1. LiSrS (P4/nmm, No. 129): r2SCAN, for the best-conducting or the mean polarisation interband onset energy (interband ε₂ = 1, best-conducting or average polarisation) 1.80 eV, lowest plasmon resonance energy (max-conductivity or avg. polarization) 1.38 eV